DFT results

| formula | space group | method | result |
|---|---|---|---|
| AgIn | P21/m | r2SCAN | mean Bader charge (Ag) -0.33 e; mean Bader charge (In) 0.33 e |
| Cs3 Pa1 S6 Sr2 | C2/m | r2SCAN+rVV10 | band centre from the valence band top (filled shells, S 3p) -0.99 eV |
| Ac1 Al2 Am1 O6 | P4_2/ncm | r2SCAN | energy above hull 25 meV/atom; cohesive energy 6.43 eV/atom; density 9.31 g/cm³; formation energy with spin-orbit coupling -3.435 eV/atom |
| Br1 I2 V1 | Amm2 | HSE06 | sizes of the largest moments within atomic spheres (V) 1.84 μB |